First-principles data

YZn2Ga6 (space group P6/mmm), on the lattice of YAl2Ga6 / PBEsol / electronic DOS in a window of about ±0.2 eV centered on the Fermi energy: 0.418 states/eV per atom